Calculated properties

Task: estimate the HSE06 result for Ba1 Cu1 O2 (Pnma).
Answer: average altermagnetic splitting ⟨ΔE⟩ from HSE06 0.006 eV

Task: estimate the r2SCAN result for B12 Os3 V5 (P-6m2).
Answer: ΔEf -0.6 eV per atom